Simulation summary

amorphous InGaZnO4 with a low mass density of 4.75 g cm⁻³, Ga atom (bonded to 4 O; 3.81 Å from the defect) at interstitial H (charge -1; as a hydroxyl; nearest metals Zn at 2.5 Å, In at 2.9 Å, Ga at 3.3 Å, Ga at 3.4 Å and Zn at 3.6 Å) by r²SCAN (remark: not checked against measurements; a learned potential made the glass; it may ionize in a larger cell; metals trap two of the electrons, and in HSE06 such forms are almost never as stable as charge +1; without the cell's charged background, about 0.2 eV higher per unit of positive charge; with the core hole its sign may differ) → initial-state Ga 1s binding-energy shift (relative to its element's mean in the defect-free film) -0.24 eV, initial-state Ga 1s binding-energy shift (relative to the same atom without the defect) 0.02 eV
clean TiN(100) surface, reaction [C5H7O2]* + Ru(EtCp)(dmpd) → dmpd* + [C5H7O2]Ru(EtCp)* (Ru(EtCp)(dmpd) = (2,4-dimethylpentadienyl)(ethylcyclopentadienyl)ruthenium) at a full inhibitor layer of acetylacetone (enol) (bound by Hacac → C5H7O2* + ½ H2; 3.4 per nm²), less one molecule per cell,, 1.78 nm² cell, gas at 10 Pa by transition-state theory on rev-vdW-DF2//r²SCAN+rVV10 (remark: not checked against measurements; a structure isn't fully relaxed; from a constrained structure, not a true saddle; its electronic state is in doubt; the final products' energy is unknown; with estimated vibrations) → log10 of the net rate per site in s⁻¹, ignoring competing reactions (150 °C) -61.3, log10 of the net rate per site in s⁻¹, ignoring competing reactions (250 °C) -49.8, log10 of the net rate per site in s⁻¹, ignoring competing reactions (350 °C) -42.1
zinc-blende Si0.5Ge0.5 (F-43m), carbon-vacancy pair (C_Si–Vac_Si), an ordered alloy, net spin 0 μB at charge 0 and 1 μB at charge -1 by HSE06 (remark: the same atoms are lower as another defect; the spin is unsure; other motions may carry the capture; the carrier changes its orbital on the way; such barriers missed their lab check, and real ones can be far lower) → Marcus capture barrier (hole capture at charge -1) 0.14 eV
perovskite SrTiO3 with 1 Zr for Ti in 4 formula units, (001) film at 0% biaxial strain, space group P1 by r²SCAN+rVV10 (remark: not checked against measurements; for one orientation of the dopants) → strain energy relative to the stress-free cell 2.9 meV per formula unit, mean in-plane stress (positive if tensile) 1.2 GPa